LDA (VWN) run on orthorhombic GaMgRu (No. 47), ε_biax = +2.4% in the (100) plane finished: density of states within about 0.2 eV of the Fermi level = 0.684 states/eV per atom, mean Fermi velocity = 4.120 10⁵ m/s
PBEsol+SOC run on Mo2CSi (P63/mmc) finished: density of states within about 0.2 eV of the Fermi level = 0.605 states/eV per atom
r2SCAN+SOC run on hexagonal N3NbTaV (No. 174) finished: density of states within about 0.2 eV of the Fermi level = 0.227 states/eV per atom
r2SCAN run on trigonal Cu2O2PbSe2Sr (No. 156) finished: density of states within about 0.2 eV of the Fermi level = 0.736 states/eV per atom
r2SCAN+D3(BJ) run on Zr2PdAl3 (R-3m) finished: density of states within about 0.2 eV of the Fermi level = 0.868 states/eV per atom
PBEsol run on Ag5Sn (P-62m), -1% biaxial strain in the (0001) plane finished: density of states within about 0.2 eV of the Fermi level = 0.301 states/eV per atom, energy relative to the unstrained cell = 2.125 meV/atom, mean in-plane stress, positive in tension = -2.065 GPa
PBEsol+SOC run on Mn5Al3 (Im-3m) finished: density of states within about 0.2 eV of the Fermi level = 1.184 states/eV per atom, largest spin moment on one atom = 2.831 μB, largest orbital moment on one atom, in size = 0.018 μB
WC run on rhombohedral CoHfNiSi3 (No. 160), under 2 GPa pressure finished: density of states within about 0.2 eV of the Fermi level = 0.347 states/eV per atom
r2SCAN run on hexagonal NiAl (nickel monoaluminide) (No. 191) finished: density of states within about 0.2 eV of the Fermi level = 0.351 states/eV per atom
HSE06 run on trigonal Al3Cu2 (No. 164), [11-20]–[0001] shear strain: +1.2% finished: density of states within about 0.2 eV of the Fermi level = 0.207 states/eV per atom, energy relative to the unstrained cell = 0.509 meV/atom, shear stress = 0.732 GPa
WC run on orthorhombic Al3NiRu2 (No. 65) finished: density of states within about 0.2 eV of the Fermi level = 0.259 states/eV per atom
r2SCAN run on Ba2Ga (I4/mmm) finished: density of states within about 0.2 eV of the Fermi level = 0.706 states/eV per atom, mean Fermi velocity = 5.091 10⁵ m/s
r2SCAN run on monoclinic BCSc4 (No. 10), with the lattice vectors of Sc4CN finished: density of states within about 0.2 eV of the Fermi level = 0.829 states/eV per atom, Drude plasma energy (mean over directions) = 2.719 eV, resistivity times mean free path, ρλ (mean over directions) = 16.19 10⁻¹⁶ Ω m²
WC run on Y3CuZn3Si2 (P-62m) finished: density of states within about 0.2 eV of the Fermi level = 0.290 states/eV per atom
r2SCAN run on rhombohedral Al3Hf2Pd (No. 166), with the lattice vectors of Hf2NiAl3 finished: density of states within about 0.2 eV of the Fermi level = 0.736 states/eV per atom, Drude plasma energy (mean over directions) = 3.818 eV, Drude plasma energy (in the basal plane) = 3.571 eV, Drude plasma energy (along c) = 4.269 eV, resistivity times mean free path, ρλ (mean over directions) = 14.94 10⁻¹⁶ Ω m², resistivity times mean free path, ρλ (in the basal plane) = 17.60 10⁻¹⁶ Ω m²
AM05 run on Heusler AlIr2Mn (No. 225) finished: density of states within about 0.2 eV of the Fermi level = 0.602 states/eV per atom, mean Fermi velocity = 2.505 10⁵ m/s, spin polarisation near the Fermi level = 97.57 %, largest spin moment on one atom = 3.325 μB